DFT results

Within r²SCAN, AuGe4 in Ccce, No. 68 ((010) plane strained biaxially by +1.2%) is found to have a d_max from Ge to its first coordination shell of 2.722 Å.
SeOCl2 in P21/m, No. 11 was studied in r²SCAN+D3(BJ) (remark: doubtful: two programs disagree under rev-vdW-DF2), where its V/N equals 24 Å^3/atom.
Within TM, RuPdCo in P3m1, No. 156 is found to have a magnetic moment of 0.7 Bohr magnetons per atom.
Within PET-OMat-S (machine-learned potential), Fe4CoPdMn2 in I4/mmm, No. 139 is found to have a B0 of 104 GPa.